DFT results

[MS2] ordered CdS₀.₂₅Se₀.₇₅ in No. 156 (remark: doubtful: it includes the strain energy of another functional's geometry): formation enthalpy = -0.59 eV/atom
[PBE] GaAlAsSb in No. 156 (remark: doubtful): polycrystalline shear modulus in the Voigt-Reuss-Hill approximation = 28.03 GPa, polycrystalline Young's modulus (Hill) = 71.34 GPa, C11 = 88.01 GPa, C12 = 40.38 GPa, C13 = 24.01 GPa, C33 = 118.5 GPa